Task: estimate the HSE06 result for interstitial O near the interface of amorphous HfO2 on amorphous InGa3Zn2O8 (0.4 Å into the amorphous InGa3Zn2O8 from interface 2, bonded to 1 Ga + 1 Hf + 1 O at charge 0, bonded to 1 Ga + 2 Hf + 1 Zn at charge -2) (remark: one site in one model; shallow levels aren't counted).
Answer: stable charge with the Fermi level at the VBM of amorphous InGa3Zn2O8 0.00 e and stable charge with the Fermi level at the CBM of amorphous InGa3Zn2O8 -2 e

Task: estimate the TASK result for near-interface Cu_Ga in an a-Al2O3/a-InGa3Zn2O8 stack (4-coordinated site (all O) in amorphous InGa3Zn2O8, 0.4 Å away from interface 1) (remark: one site in one model; shallow levels aren't counted; includes a wider rearrangement of the stack; a broken-symmetry spin state; its depth differs with its charge).
Answer: stable charge with the Fermi level at the VBM of amorphous InGa3Zn2O8 4 e and stable charge with the Fermi level at the CBM of amorphous InGa3Zn2O8 -2 e